Computed values

At the r²SCAN level, BrSY in Pnma shows a crystal density of 4.32 g/cm^3, a formation energy with respect to competing phases of 53 meV/atom and a cohesive energy per atom of 5.06 eV/atom. In the lab, BrSY (FeOCl type, Pmmn) shows a density of 3.79 g/cm³ (X-ray density).
At the the Bethe-Salpeter equation (on r²SCAN's bands) level, B2K2O7Sb2 in P-3m1 (gap: G0W0) shows a BSE binding energy of the lowest singlet exciton of 0.801 eV, an energy separation from S1 to the first bright excitonic state of 25 meV, a first bright exciton's total oscillator strength of 6.57 per nm³, a f_osc (first bright exciton, optimal polarization) of 9.9 per nm³ and a singlet–triplet exchange splitting of the lowest exciton of 495.3 meV.
According to r²SCAN+rVV10, Be3Br4Po in P1 has an average LO phonon energy of 47 meV and an ε_static (polaron model input) of 6.6.
According to r²SCAN, KPbS3Tl3 in Cc has a formation energy per atom of -0.6 eV/atom.
At the r²SCAN level, Au3BeNa2 in R-3m shows a net spin moment of 0.0 μB/atom.
At the HSE06 level, GaSn2Te6Tl in P1 shows a calculated minimum direct band gap of 1.51 eV.
At the r²SCAN level, barium metaniobate in P4 shows a calculated Kane energy EP of the lowest direct interband transition of 0.01 eV.
According to a calculation of effective masses (r²SCAN on HSE06's structure, without spin-orbit coupling), Cl6Cs2SbTl in Fm-3m has a smallest principal effective mass of holes of 0.22 m_0, a mh* along the heaviest direction of 0.22 m_0, an energy separation between the highest and second-highest valence bands at the VBM k-point of 2.56 eV and an average effective mass of the heavier carrier of 0.38 m_0.
At the r²SCAN level, CrB4 in Pnnm shows a flat-surface absorptance averaged over the solar spectrum of 53 %, a LSPR quality factor −ε′/ε″ (λ = 633 nm) of 0.00, a R(633 nm) of 46 %, a polarised reflectance contrast ΔR at 633 nm of 13 points and a second-largest principal plasma energy ħω_p as a fraction of the largest of 0.81.
According to r²SCAN, AuCs4Sb in Cmcm has a calculated band-gap energy of 0.3 eV.
At the r²SCAN+rVV10 level, hafnium disulfide in R-3m shows a formation energy per atom of -1.8 eV/atom.
According to r²SCAN, CuSScSe in C2/m (remark: without LO-TO splitting) has a maximum zone-center phonon frequency (no LO-TO splitting) of 312 cm-1.